Relaxed structures from a DFT study of Cu on Hf's site in HfSiO4 (I41/amd)

They can include metastable forms and reference structures, such as a clean host or a free molecule. Learned potentials proposed many of the starting structures, and made any amorphous part.

A periodic cell (CuHf29O120Si30, charge -3), relaxed in HSE06:
180
Lattice="9.8718 3.2906 8.9562 3.2906 -9.8718 -8.9562 -3.2906 9.8718 -8.9562" pbc="T T T"
O -0.002 0.316 -16.517
Si 0 1.645 -15.656
O 1.232 -1.708 -15.22
O 1.213 1.645 -14.541
Hf 3.278 1.646 -14.184
O 3.291 -0.432 -13.765
O 0.006 3.735 -13.102
Si 3.293 -1.641 -12.687
Hf 0 1.645 -12.697
O 2.082 -4.937 -12.288
O 2.079 1.643 -12.253
O 4.501 1.63 -12.272
O 2.075 -1.619 -11.62
O 4.51 -1.614 -11.618
Si 3.291 -4.931 -11.186
Si 3.296 1.641 -11.189
Hf 0.004 4.939 -11.204
O -0.005 0.432 -10.776
O 6.59 0.425 -10.777
O 6.562 2.838 -10.796
O 0.005 2.859 -10.776
O 3.292 -3.65 -10.188
O 3.288 -6.064 -10.071
O 3.296 0.434 -10.109
O 3.289 2.854 -10.115
Cu 3.291 -8.226 -9.703
Hf 3.289 -1.655 -9.697
Si 0 1.645 -9.703
Si 6.582 1.644 -9.705
Hf 3.301 4.935 -9.708
O 1.209 -1.644 -9.29
O 5.373 -1.641 -9.286
O -1.209 4.934 -9.29
O 1.211 4.941 -9.297
O 5.296 4.938 -9.218
O 5.388 -4.916 -8.612
O 1.214 1.641 -8.629
O 5.363 1.649 -8.636
O 7.774 1.625 -8.611
O -1.193 8.207 -8.61
Hf 3.291 -5.021 -8.245
Si 6.581 -1.645 -8.208
Hf 3.293 1.641 -8.202
Si 0.004 4.942 -8.216
Si 6.576 4.936 -8.219
O 3.29 -2.869 -7.818
O 3.294 -0.441 -7.784
O 3.265 3.72 -7.786
O 3.26 6.155 -7.788
O 3.293 -6.897 -7.561
O 0.002 3.725 -7.152
O 6.599 -2.855 -7.131
O 6.564 -0.436 -7.131
O 6.583 3.728 -7.117
O 0.015 6.147 -7.134
O 6.588 6.145 -7.12
Hf 6.572 -4.941 -6.715
Si 3.294 -1.675 -6.728
Hf 0 1.645 -6.709
Hf 6.59 1.651 -6.715
Si 3.286 4.938 -6.719
Hf -0.015 8.231 -6.713
O 2.059 -4.873 -6.264
O 4.53 -4.871 -6.261
O 2.09 1.639 -6.304
O 4.506 1.647 -6.323
O 8.632 1.581 -6.261
O 2.078 8.236 -6.3
O 4.503 8.218 -6.3
O 2.081 -1.663 -5.651
O 4.507 -1.681 -5.65
O 8.656 -1.609 -5.65
O 4.503 4.955 -5.651
O 2.078 4.936 -5.64
O 8.659 4.936 -5.585
Si 3.294 -4.92 -5.226
Hf 6.581 -1.645 -5.225
Si 3.306 1.642 -5.224
Si 9.868 1.63 -5.226
Hf -0.001 4.923 -5.222
Hf 6.594 4.935 -5.228
Si 3.291 8.227 -5.225
O 0 0.432 -4.864
O 0 2.859 -4.864
O 6.599 -6.146 -4.798
O 6.618 -3.72 -4.799
O 6.545 0.429 -4.799
O 6.564 2.855 -4.798
O 0.019 7.014 -4.799
O 6.581 7.014 -4.809
O 9.807 -3.696 -4.188
O 3.355 0.406 -4.188
O 3.353 2.877 -4.186
O 3.289 -3.72 -4.126
O 9.873 0.43 -4.126
O 9.866 2.846 -4.146
O 3.282 7.014 -4.149
O 3.3 9.439 -4.149
Si 6.611 -4.933 -3.721
Hf 9.877 -1.654 -3.734
Hf 3.285 -1.636 -3.734
Si 0 1.645 -3.75
Si 6.551 1.642 -3.721
Hf 3.286 4.921 -3.737
Si 6.579 8.222 -3.73
O 5.372 -1.663 -3.318
O 1.208 -1.644 -3.332
O 7.791 -1.628 -3.318
O 1.209 4.93 -3.329
O 7.793 4.938 -3.297
O 5.371 4.951 -3.316
O 1.329 1.643 -2.889
O 5.377 -4.932 -2.665
O 7.785 1.642 -2.665
O 5.362 8.196 -2.662
O 7.797 8.2 -2.663
O 7.805 -4.937 -2.631
O 5.357 1.646 -2.631
Hf 9.957 -4.935 -2.204
Si 6.581 -1.645 -2.241
Hf 3.205 1.645 -2.204
Hf 9.867 1.643 -2.248
Si 6.576 4.94 -2.233
Hf 3.291 8.227 -2.242
O 3.287 -2.864 -1.813
O 9.852 -2.838 -1.838
O 3.311 -0.452 -1.838
O 9.875 -0.427 -1.813
O 3.31 3.743 -1.84
O 3.282 6.156 -1.821
O 6.577 -2.854 -1.163
O 6.585 -0.436 -1.163
O 6.583 3.727 -1.159
O 6.576 6.147 -1.153
O 6.58 10.232 -1.232
Hf 6.571 1.647 -0.752
Si 3.292 -1.644 -0.744
Si 9.87 -1.646 -0.744
Si 3.29 4.938 -0.749
Hf 6.583 8.237 -0.741
O 11 -4.939 -0.379
O 2.163 1.648 -0.379
O 4.576 1.644 -0.262
O 8.661 1.64 -0.341
O 4.499 8.223 -0.33
O 8.652 -1.654 0.327
O 4.511 -1.636 0.327
O 11.065 -1.626 0.347
O 4.509 4.933 0.32
O 8.658 4.941 0.327
Hf 6.581 -1.645 0.749
Si 3.296 1.645 0.737
Si 9.868 1.64 0.74
Hf 6.581 11.603 0.711
Hf 6.579 4.94 0.754
O 6.582 9.451 1.138
O 6.612 0.426 1.168
O 6.607 2.861 1.17
O 6.578 7.023 1.172
O 3.284 0.437 1.836
O 9.857 0.435 1.823
O 3.289 2.854 1.839
O 9.87 2.857 1.804
Hf 9.887 -1.65 2.243
Si 6.586 1.643 2.237
Si 6.578 8.257 2.228
O 5.366 4.935 2.633
O 7.782 4.942 2.652
O 5.369 1.626 3.305
O 7.794 1.645 3.316
O 7.791 8.244 3.305
Hf 9.873 1.658 3.734
Si 6.566 4.939 3.733
O 9.853 -0.433 4.158
O 6.518 3.704 4.77
Hf 6.586 1.66 5.219
O 8.663 1.652 5.627
O 8.543 4.938 6.067
Si 9.872 1.64 6.726
O 9.875 2.773 7.842

A periodic cell (CuHf29O120Si30, charge -2, net moment 1 μB), relaxed in HSE06:
180
Lattice="9.8718 3.2906 8.9562 3.2906 -9.8718 -8.9562 -3.2906 9.8718 -8.9562" pbc="T T T"
O 0 0.348 -16.556
Si 0 1.645 -15.642
O 1.226 -1.697 -15.226
O 1.21 1.645 -14.536
Hf 3.275 1.642 -14.182
O 3.292 -0.443 -13.76
O 0.003 3.737 -13.095
Si 3.291 -1.656 -12.684
Hf 0 1.645 -12.685
O 2.084 -4.981 -12.272
O 2.082 1.638 -12.251
O 4.504 1.627 -12.271
O 2.077 -1.653 -11.609
O 4.503 -1.649 -11.608
Si 3.292 -5.013 -11.173
Si 3.299 1.628 -11.186
Hf 0.013 4.942 -11.198
O -0.004 0.43 -10.775
O 6.588 0.428 -10.778
O 6.572 2.845 -10.791
O 0.004 2.86 -10.775
O 3.29 -6.188 -10.067
O 3.291 -3.751 -10.144
O 3.297 0.415 -10.111
O 3.302 2.844 -10.112
Cu 3.291 -8.226 -9.747
Hf 3.285 -1.687 -9.7
Si 0 1.645 -9.703
Si 6.585 1.645 -9.705
Hf 3.328 4.93 -9.705
O 1.201 -1.658 -9.293
O 5.37 -1.652 -9.286
O -1.201 4.948 -9.293
O 1.227 4.942 -9.295
O 5.385 4.936 -9.258
O 5.378 -4.928 -8.617
O 1.215 1.641 -8.631
O 5.37 1.644 -8.632
O 7.785 1.637 -8.617
O -1.2 8.221 -8.614
Hf 3.29 -5.014 -8.216
Si 6.581 -1.645 -8.208
Hf 3.297 1.631 -8.208
Si 0.015 4.945 -8.219
Si 6.649 4.937 -8.232
O 3.286 -2.874 -7.812
O 3.289 -0.451 -7.793
O 3.294 3.721 -7.795
O 3.291 6.149 -7.796
O 3.29 -6.929 -7.6
O 0.006 3.728 -7.154
O 6.593 -2.856 -7.131
O 6.57 -0.435 -7.131
O 6.621 3.73 -7.132
O 0.017 6.15 -7.134
O 6.621 6.145 -7.132
Hf 6.571 -4.943 -6.718
Si 3.289 -1.673 -6.725
Hf 0 1.645 -6.723
Hf 6.591 1.652 -6.718
Si 3.3 4.935 -6.721
Hf -0.011 8.229 -6.714
O 2.064 -4.884 -6.27
O 4.519 -4.885 -6.27
O 2.091 1.641 -6.31
O 4.509 1.644 -6.322
O 8.644 1.594 -6.27
O 2.079 8.229 -6.301
O 4.503 8.224 -6.301
O 2.077 -1.662 -5.645
O 4.503 -1.672 -5.648
O 8.659 -1.618 -5.648
O 2.086 4.938 -5.644
O 4.513 4.949 -5.65
O 8.661 4.936 -5.579
Si 3.292 -4.92 -5.219
Hf 6.581 -1.645 -5.224
Si 3.305 1.643 -5.23
Si 9.87 1.63 -5.219
Hf 0.003 4.921 -5.224
Hf 6.597 4.939 -5.226
Si 3.291 8.226 -5.224
O -0.001 0.435 -4.871
O 0.001 2.856 -4.871
O 6.597 -6.149 -4.804
O 6.608 -3.723 -4.801
O 6.554 0.433 -4.801
O 6.565 2.859 -4.804
O 0.014 7.002 -4.799
O 6.58 7.024 -4.804
O 9.823 -3.708 -4.177
O 3.339 0.418 -4.177
O 3.34 2.871 -4.178
O 3.291 -3.717 -4.127
O 9.871 0.427 -4.127
O 9.869 2.844 -4.139
O 3.288 7.015 -4.147
O 3.293 9.438 -4.147
Si 0 1.645 -3.768
Si 6.607 -4.937 -3.724
Hf 9.878 -1.656 -3.731
Hf 3.284 -1.635 -3.731
Si 6.555 1.647 -3.724
Hf 3.289 4.924 -3.734
Si 6.581 8.238 -3.728
O 5.371 -1.657 -3.318
O 1.206 -1.6 -3.316
O 7.792 -1.634 -3.318
O 1.209 4.89 -3.316
O 7.79 4.943 -3.295
O 5.368 4.954 -3.315
O 1.293 1.645 -2.844
O 5.385 -4.938 -2.657
O 7.778 1.647 -2.657
O 5.369 8.231 -2.652
O 7.795 8.235 -2.653
O 7.808 -4.941 -2.637
O 5.354 1.651 -2.637
Hf 9.943 -4.937 -2.23
Si 6.581 -1.645 -2.24
Hf 3.219 1.646 -2.229
Hf 9.859 1.639 -2.242
Si 6.572 4.953 -2.23
Hf 3.291 8.227 -2.238
O 3.291 -2.856 -1.816
O 9.86 -2.849 -1.832
O 3.302 -0.442 -1.832
O 9.872 -0.435 -1.817
O 3.3 3.737 -1.835
O 3.284 6.153 -1.822
O 6.586 -2.856 -1.162
O 6.576 -0.434 -1.162
O 6.57 3.737 -1.156
O 6.575 6.166 -1.155
O 6.581 10.332 -1.188
Si 9.871 -1.65 -0.744
Si 3.292 -1.64 -0.744
Hf 6.544 1.651 -0.749
Si 3.286 4.937 -0.748
Hf 6.587 8.268 -0.744
O 11.107 -4.936 -0.385
O 2.055 1.645 -0.385
O 4.487 1.645 -0.302
O 8.645 1.639 -0.339
O 4.501 8.233 -0.33
O 8.655 -1.651 0.33
O 4.508 -1.639 0.33
O 11.072 -1.639 0.342
O 4.502 4.937 0.324
O 8.657 4.94 0.325
Hf 6.581 -1.645 0.746
Si 3.223 1.644 0.725
Si 9.857 1.636 0.737
Hf 6.575 4.95 0.748
Hf 6.582 11.595 0.74
O 6.586 9.455 1.144
O 6.581 0.433 1.16
O 6.577 2.86 1.161
O 6.583 7.032 1.163
O 3.251 0.436 1.825
O 9.855 0.431 1.822
O 3.251 2.851 1.824
O 9.866 2.853 1.802
Hf 9.883 -1.648 2.242
Si 6.572 1.646 2.235
Si 6.583 8.254 2.231
O 5.363 4.937 2.634
O 7.78 4.94 2.646
O 5.359 1.633 3.307
O 7.785 1.644 3.312
O 7.794 8.243 3.311
Hf 9.869 1.661 3.732
Si 6.567 4.938 3.726
O 9.858 -0.421 4.158
O 6.532 3.711 4.778
Hf 6.583 1.657 5.222
O 8.662 1.691 5.64
O 8.578 4.936 6.112
Si 9.87 1.722 6.739
O 9.872 2.897 7.845

A periodic cell (CuHf29O120Si30, net moment 3 μB), relaxed in HSE06:
180
Lattice="9.8718 3.2906 8.9562 3.2906 -9.8718 -8.9562 -3.2906 9.8718 -8.9562" pbc="T T T"
O 0.012 0.387 -16.63
Si -0.008 1.551 -15.588
O 1.22 -1.671 -15.243
O 1.213 1.643 -14.543
Hf 3.294 1.644 -14.179
O 3.296 -0.438 -13.762
O 0.013 3.724 -13.095
Si 3.293 -1.651 -12.688
Hf 0.002 1.642 -12.652
O 2.082 -4.994 -12.264
O 2.085 1.644 -12.255
O 4.508 1.642 -12.273
O 2.083 -1.654 -11.608
O 4.501 -1.654 -11.605
Si 3.29 -5.031 -11.178
Si 3.302 1.643 -11.189
Hf 0.007 4.944 -11.194
O 0.002 0.43 -10.774
O 6.585 0.431 -10.78
O 6.577 2.848 -10.787
O 0.003 2.86 -10.773
O 3.292 -6.234 -10.068
O 3.291 -3.783 -10.124
O 3.301 0.427 -10.116
O 3.305 2.854 -10.111
Hf 3.291 -1.651 -9.718
Si 0.002 1.645 -9.703
Si 6.587 1.644 -9.702
Hf 3.31 4.936 -9.695
O 1.211 -1.661 -9.296
O 5.367 -1.653 -9.286
O 1.221 4.946 -9.293
O 5.402 4.93 -9.273
O -1.205 4.953 -9.295
O 5.367 -4.935 -8.626
O 1.216 1.643 -8.632
O 5.375 1.645 -8.623
O 7.795 1.645 -8.623
O -1.209 8.228 -8.625
Hf 3.295 -4.895 -8.236
Si 6.582 -1.644 -8.21
Hf 3.302 1.645 -8.207
Si 0.007 4.948 -8.217
Si 6.662 4.93 -8.232
O 3.288 -2.855 -7.808
O 3.292 -0.437 -7.804
O 3.292 3.726 -7.794
O 3.296 6.148 -7.795
O 3.172 -6.937 -7.55
O 0.003 3.73 -7.151
O 6.584 -2.857 -7.133
O 6.579 -0.434 -7.132
O 6.627 3.727 -7.133
O 6.622 6.138 -7.135
O 0.008 6.153 -7.134
Hf 0.003 1.644 -6.756
Hf 6.588 -4.939 -6.715
Si 3.293 -1.642 -6.723
Hf 6.59 1.649 -6.716
Si 3.291 4.938 -6.718
Hf -0.007 8.235 -6.722
O 2.098 -4.976 -6.313
O 4.513 -4.917 -6.303
O 2.082 1.644 -6.308
O 4.504 1.649 -6.302
O 8.656 1.624 -6.287
O 2.078 8.229 -6.304
O 4.502 8.223 -6.301
O 2.079 -1.653 -5.652
O 4.503 -1.648 -5.646
O 8.664 -1.636 -5.643
O 2.079 4.941 -5.64
O 4.502 4.934 -5.641
O 8.654 4.919 -5.574
Si 3.308 -4.943 -5.22
Hf 6.585 -1.643 -5.225
Si 3.291 1.647 -5.224
Si 9.874 1.634 -5.22
Hf 0 4.944 -5.231
Hf 6.569 4.932 -5.218
Si 3.287 8.226 -5.225
O 0.002 0.426 -4.862
O 0.003 2.858 -4.862
O 6.592 -6.147 -4.805
O 6.594 -3.724 -4.805
O 6.569 0.434 -4.802
O 6.567 2.858 -4.802
O 0.007 7.006 -4.801
O 6.58 7.014 -4.807
O 3.283 -3.724 -4.156
O 9.88 -3.726 -4.147
O 3.285 0.434 -4.149
O 9.874 0.428 -4.135
O 9.874 2.85 -4.142
O 3.283 2.857 -4.145
O 3.287 7.014 -4.147
O 3.29 9.438 -4.149
Si 0.002 1.642 -3.818
Si 6.592 -4.935 -3.727
Hf 9.873 -1.653 -3.73
Hf 3.289 -1.639 -3.735
Si 6.569 1.646 -3.725
Hf 3.286 4.933 -3.728
Si 6.587 8.229 -3.732
O 1.21 -1.613 -3.332
O 5.37 -1.648 -3.319
O 7.793 -1.644 -3.318
O 1.208 4.88 -3.307
O 5.364 4.945 -3.314
O 7.788 4.943 -3.294
O 5.378 -4.934 -2.654
O 1.21 1.644 -2.734
O 7.783 1.65 -2.651
O 5.374 8.244 -2.656
O 7.796 8.235 -2.653
O 7.799 -4.938 -2.641
O 5.361 1.648 -2.639
Hf 9.873 -4.938 -2.209
Si 6.581 -1.644 -2.241
Hf 3.286 1.649 -2.206
Hf 9.863 1.636 -2.242
Si 6.571 4.949 -2.228
Hf 3.294 8.228 -2.239
O 3.289 -2.852 -1.831
O 9.86 -2.854 -1.826
O 3.293 -0.435 -1.829
O 9.872 -0.437 -1.823
O 3.303 3.733 -1.826
O 3.286 6.151 -1.821
O 6.586 -2.856 -1.161
O 6.577 -0.432 -1.163
Cu -0.008 1.616 -1.169
O 6.566 3.736 -1.152
O 6.57 6.165 -1.154
O 6.585 10.365 -1.171
Si 3.289 -1.642 -0.749
Si 9.871 -1.648 -0.746
Hf 6.561 1.651 -0.74
Si 3.29 4.939 -0.745
Hf 6.584 8.261 -0.747
O 11.126 -4.934 -0.39
O 2.025 1.667 -0.376
O 4.465 1.645 -0.318
O 8.653 1.635 -0.338
O 4.502 8.234 -0.334
O 8.661 -1.651 0.335
O 4.502 -1.643 0.328
O 11.083 -1.637 0.331
O 4.497 4.94 0.338
O 8.66 4.937 0.324
Hf 6.576 -1.644 0.743
Si 3.207 1.648 0.727
Si 9.868 1.632 0.735
Hf 6.576 4.95 0.748
Hf 6.583 11.567 0.737
O 6.583 9.456 1.148
O 6.573 0.436 1.157
O 6.576 2.861 1.159
O 6.586 7.031 1.16
O 3.249 0.44 1.822
O 9.874 0.422 1.817
O 9.871 2.848 1.802
O 3.243 2.855 1.824
Hf 9.864 -1.662 2.233
Si 6.575 1.648 2.234
Si 6.584 8.248 2.232
O 7.796 4.939 2.647
O 5.374 4.937 2.655
O 5.366 1.648 3.312
O 7.792 1.638 3.306
O 7.796 8.242 3.314
Hf 9.871 1.632 3.715
Si 6.588 4.936 3.732
O 9.888 -0.44 4.137
O 6.591 3.723 4.807
Hf 6.585 1.648 5.223
O 8.665 1.671 5.625
O 8.661 4.935 6.217
Si 9.874 1.712 6.711
O 9.87 2.932 7.786

A periodic cell (CuHf29O120Si30, charge +1, net moment 4 μB), relaxed in HSE06:
180
Lattice="9.8718 3.2906 8.9562 3.2906 -9.8718 -8.9562 -3.2906 9.8718 -8.9562" pbc="T T T"
Si -0.03 1.729 -15.59
O 1.226 -1.667 -15.261
O 1.199 1.656 -14.553
Hf 3.289 1.645 -14.182
O 3.297 -0.433 -13.762
O -0.006 3.729 -13.095
Si 3.295 -1.649 -12.687
Hf 0.007 1.649 -12.648
O 2.081 -4.973 -12.278
O 2.092 1.64 -12.262
O 4.521 1.658 -12.263
O 2.083 -1.664 -11.609
O 4.503 -1.657 -11.607
Si 3.297 -5.003 -11.199
Si 3.306 1.635 -11.188
Hf -0.009 4.946 -11.199
O 0.005 0.431 -10.772
O 6.588 0.459 -10.788
O 0 2.86 -10.774
O 6.623 2.905 -10.728
O 3.329 -6.23 -10.127
O 3.287 -3.79 -10.119
O 3.301 0.419 -10.114
O 3.299 2.849 -10.111
Hf 3.291 -1.678 -9.703
Si 0 1.646 -9.701
Si 6.595 1.652 -9.692
Hf 3.259 4.929 -9.704
O 1.21 -1.664 -9.293
O 5.371 -1.647 -9.289
O 1.2 4.944 -9.293
O 5.365 4.938 -9.301
O -1.223 4.955 -9.293
O 5.371 -4.939 -8.625
O 1.213 1.646 -8.627
O 5.379 1.642 -8.621
O 7.803 1.641 -8.612
O -1.203 8.233 -8.628
Hf 3.299 -4.984 -8.214
Si 6.581 -1.648 -8.21
Hf 3.294 1.629 -8.213
Si -0.012 4.948 -8.216
Si 6.482 4.932 -8.154
O 3.29 -2.878 -7.804
O 3.286 -0.451 -7.799
O 3.293 3.721 -7.797
O 3.293 6.142 -7.799
O 3.275 -7.008 -7.719
O 9.715 3.631 -7.543
O 6.584 -2.859 -7.133
O 6.585 -0.437 -7.13
O -0.007 3.733 -7.149
O 6.557 3.711 -7.127
O -0.003 6.157 -7.138
O 6.574 6.157 -7.134
Hf -0.003 1.65 -6.751
Hf 6.569 -4.942 -6.726
Si 3.289 -1.666 -6.724
Hf 6.573 1.626 -6.712
Si 3.286 4.932 -6.719
Hf 0.013 8.235 -6.72
O 2.069 -4.931 -6.29
O 4.498 -4.932 -6.295
O 2.077 1.644 -6.302
O 4.504 1.637 -6.308
O 8.682 1.696 -6.306
O 2.085 8.231 -6.302
O 4.507 8.228 -6.302
O 2.079 -1.654 -5.64
O 4.502 -1.653 -5.644
O 8.66 -1.645 -5.641
O 2.077 4.936 -5.644
O 4.503 4.94 -5.644
O 8.631 4.959 -5.578
Si 3.285 -4.931 -5.22
Hf 6.579 -1.657 -5.223
Si 3.293 1.646 -5.229
Si 9.898 1.658 -5.218
Hf 6.563 4.941 -5.17
Hf -0.002 4.95 -5.237
Si 3.296 8.228 -5.224
O -0.032 0.44 -4.852
O -0.029 2.868 -4.853
O 6.578 -6.154 -4.814
O 6.576 -3.729 -4.811
O 6.605 0.435 -4.811
O 6.582 2.857 -4.802
O 0.006 7.015 -4.81
O 6.571 7.025 -4.8
O 9.871 -3.729 -4.152
O 9.868 0.435 -4.155
O 3.308 2.859 -4.153
O 3.285 -3.721 -4.141
O 3.306 0.437 -4.149
O 9.892 2.862 -4.137
O 3.294 7.018 -4.145
O 3.296 9.441 -4.145
Si -0.043 1.654 -3.804
Si 6.568 -4.943 -3.74
Hf 3.295 -1.641 -3.734
Hf 9.88 -1.638 -3.741
Si 6.601 1.643 -3.728
Hf 3.28 4.938 -3.731
Si 6.574 8.241 -3.728
O 7.806 -1.663 -3.31
O 1.213 -1.577 -3.31
O 5.38 -1.642 -3.322
O 1.209 4.907 -3.331
O 5.366 4.939 -3.308
O 7.786 4.935 -3.288
O 1.248 1.648 -2.793
O 5.365 -4.943 -2.654
O 7.785 -4.942 -2.663
O 5.39 1.641 -2.646
O 7.805 1.647 -2.649
O 5.367 8.245 -2.646
O 7.783 8.242 -2.649
Hf 9.834 -4.932 -2.289
Si 6.588 -1.649 -2.239
Hf 3.343 1.645 -2.238
Hf 9.877 1.638 -2.233
Si 6.572 4.938 -2.22
Hf 3.286 8.229 -2.235
O 3.292 -2.851 -1.827
O 9.905 -2.897 -1.791
O 9.878 -0.458 -1.836
O 3.314 -0.432 -1.832
O 3.295 3.727 -1.833
O 3.286 6.149 -1.825
O 6.582 -2.864 -1.163
O 6.586 -0.437 -1.161
Cu 0.221 1.686 -1.173
O 6.569 6.158 -1.155
O 6.583 10.379 -1.164
O 6.568 3.725 -1.149
Si 3.301 -1.638 -0.75
Hf 6.574 8.237 -0.76
Si 9.881 -1.655 -0.743
Hf 6.58 1.641 -0.732
Si 3.288 4.935 -0.75
O 2.049 1.631 -0.405
O 11.106 -4.962 -0.266
O 4.475 1.647 -0.326
O 8.66 1.636 -0.333
O 4.501 8.24 -0.333
O 11.088 -1.661 0.336
O 4.508 -1.641 0.332
O 8.665 -1.646 0.329
O 4.498 4.934 0.329
O 8.657 4.937 0.326
Hf 6.586 -1.647 0.745
Si 3.224 1.647 0.722
Si 9.873 1.642 0.743
Hf 6.571 4.936 0.747
Hf 6.603 11.469 0.729
O 6.58 0.433 1.161
O 6.583 2.853 1.165
O 6.577 7.018 1.155
O 6.571 9.436 1.153
O 3.237 0.44 1.813
O 9.87 0.435 1.826
O 3.246 2.852 1.811
O 9.874 2.856 1.813
Hf 9.875 -1.623 2.243
Si 6.579 1.642 2.241
Si 6.576 8.221 2.235
O 7.785 4.938 2.644
O 5.36 4.93 2.651
O 5.366 1.644 3.316
O 7.79 1.639 3.324
O 7.789 8.237 3.31
Hf 9.876 1.651 3.732
Si 6.575 4.934 3.717
O 9.865 -0.417 4.156
O 6.582 3.731 4.811
Hf 6.594 1.639 5.222
O 8.667 1.719 5.66
O 8.682 4.945 6.294
Si 9.884 1.754 6.739
O 9.914 2.966 7.851

A periodic cell (CuHf29O120Si30, net moment 3 μB), relaxed in HSE06:
180
Lattice="9.8718 3.2906 8.9562 3.2906 -9.8718 -8.9562 -3.2906 9.8718 -8.9562" pbc="T T T"
O 0.119 0.356 -16.505
Si 0.008 1.739 -15.587
O 1.192 -1.605 -15.268
O 1.218 1.662 -14.529
Hf 3.303 1.649 -14.173
O 3.292 -0.433 -13.762
O -0.002 3.731 -13.097
Si 3.285 -1.648 -12.687
Hf -0.001 1.648 -12.65
O 2.081 -4.969 -12.286
O 4.508 1.636 -12.269
O 2.084 1.638 -12.248
O 2.076 -1.654 -11.608
O 4.498 -1.663 -11.611
Si 3.289 -5.003 -11.2
Si 3.301 1.631 -11.183
Hf 0.009 4.946 -11.197
O -0.003 0.43 -10.772
O 6.586 0.43 -10.776
O 6.569 2.848 -10.781
O -0.002 2.86 -10.773
O 3.292 -6.223 -10.125
O 3.287 -3.784 -10.126
O 3.302 0.416 -10.109
O 3.306 2.845 -10.107
Hf 3.288 -1.68 -9.702
Si -0.002 1.646 -9.702
Si 6.582 1.642 -9.7
Hf 3.311 4.93 -9.695
O 1.205 -1.662 -9.294
O 5.37 -1.653 -9.289
O 1.219 4.946 -9.293
O 5.407 4.936 -9.273
O -1.211 4.952 -9.295
O 5.368 -4.936 -8.622
O 1.212 1.644 -8.63
O 5.375 1.641 -8.617
O 7.796 1.645 -8.625
O -1.211 8.218 -8.624
Hf 3.289 -4.986 -8.218
Si 6.581 -1.646 -8.209
Hf 3.296 1.631 -8.207
Si 0.004 4.949 -8.22
Si 6.665 4.933 -8.227
O 3.289 -2.875 -7.807
O 3.286 -0.45 -7.795
O 3.296 3.72 -7.796
O 3.299 6.145 -7.798
O 3.279 -6.968 -7.672
O 0.001 3.733 -7.152
O 6.584 -2.857 -7.13
O 6.579 -0.434 -7.132
O 6.629 3.726 -7.131
O 6.623 6.141 -7.133
O -0.002 6.159 -7.138
Hf -0.002 1.646 -6.755
Hf 6.573 -4.94 -6.715
Si 3.288 -1.667 -6.723
Hf 6.575 1.649 -6.714
Si 3.297 4.934 -6.721
Hf 0.008 8.243 -6.722
O 2.071 -4.91 -6.286
O 4.507 -4.915 -6.285
O 2.077 1.642 -6.308
O 4.498 1.644 -6.3
O 8.65 1.627 -6.301
O 2.08 8.23 -6.3
O 4.504 8.223 -6.303
O 2.076 -1.661 -5.641
O 4.498 -1.655 -5.641
O 8.66 -1.643 -5.645
O 2.08 4.943 -5.649
O 4.506 4.933 -5.643
O 8.659 4.938 -5.586
Si 3.289 -4.925 -5.219
Hf 6.577 -1.647 -5.224
Si 3.284 1.645 -5.223
Si 9.855 1.653 -5.219
Hf 0.001 4.949 -5.239
Hf 6.578 4.937 -5.221
Si 3.294 8.227 -5.224
O -0.003 0.432 -4.861
O -0.001 2.865 -4.861
O 6.595 -6.149 -4.801
O 6.593 -3.725 -4.801
O 6.569 0.434 -4.804
O 6.57 2.857 -4.803
O -0.016 7.021 -4.818
O 6.576 7.019 -4.805
O 9.88 0.433 -4.155
O 3.289 -3.719 -4.133
O 9.877 -3.725 -4.148
O 3.283 0.435 -4.146
O 3.281 2.858 -4.148
O 9.859 2.857 -4.137
O 3.291 7.015 -4.147
O 3.295 9.438 -4.145
Si -0.002 1.649 -3.816
Si 6.593 -4.937 -3.724
Hf 9.873 -1.652 -3.734
Hf 3.289 -1.638 -3.729
Si 6.571 1.644 -3.725
Hf 3.287 4.933 -3.732
Si 6.579 8.232 -3.73
O 1.208 -1.587 -3.307
O 5.37 -1.647 -3.317
O 7.793 -1.642 -3.318
O 1.207 4.91 -3.33
O 5.364 4.939 -3.315
O 7.787 4.937 -3.297
O 1.211 1.646 -2.738
O 7.785 1.643 -2.652
O 7.79 8.235 -2.65
O 5.38 -4.941 -2.65
O 7.801 -4.939 -2.638
O 5.363 1.647 -2.64
O 5.371 8.235 -2.648
Hf 9.877 -4.94 -2.205
Si 6.582 -1.646 -2.239
Hf 3.289 1.648 -2.207
Hf 9.865 1.637 -2.237
Si 6.57 4.938 -2.232
Hf 3.287 8.224 -2.238
O 3.29 -2.853 -1.822
O 9.869 -2.856 -1.828
O 3.303 -0.436 -1.825
O 9.873 -0.439 -1.83
O 3.295 3.733 -1.829
O 3.287 6.15 -1.822
O 6.586 -2.858 -1.161
O 6.576 -0.435 -1.16
Cu 0.009 1.674 -1.168
O 6.567 3.728 -1.153
O 6.571 6.155 -1.158
O 6.581 10.364 -1.167
Hf 6.582 8.232 -0.761
Si 3.292 -1.643 -0.745
Si 9.874 -1.649 -0.748
Hf 6.562 1.645 -0.738
Si 3.285 4.937 -0.745
O 11.138 -4.958 -0.375
O 2.036 1.643 -0.389
O 8.651 1.635 -0.336
O 4.47 1.651 -0.316
O 4.505 8.234 -0.329
O 4.502 -1.639 0.336
O 8.661 -1.648 0.329
O 11.081 -1.647 0.332
O 4.497 4.936 0.334
O 8.656 4.938 0.326
Hf 6.586 -1.647 0.744
Si 9.865 1.634 0.74
Si 3.209 1.651 0.726
Hf 6.577 11.476 0.721
Hf 6.57 4.936 0.75
O 6.584 9.436 1.15
O 6.576 0.433 1.162
O 6.58 2.855 1.163
O 6.58 7.018 1.154
O 3.25 0.443 1.822
O 9.864 0.428 1.824
O 3.246 2.854 1.824
O 9.869 2.851 1.806
Hf 9.879 -1.654 2.236
Si 6.581 1.643 2.24
Si 6.579 8.223 2.235
O 7.79 4.937 2.649
O 5.368 4.932 2.656
O 5.37 1.647 3.316
O 7.793 1.64 3.317
O 7.793 8.234 3.305
Hf 9.872 1.637 3.726
Si 6.581 4.934 3.734
O 9.865 -0.425 4.157
O 6.589 3.724 4.813
Hf 6.586 1.649 5.23
O 8.664 1.701 5.65
O 8.663 4.937 6.224
Si 9.873 1.74 6.735
O 9.871 2.943 7.845
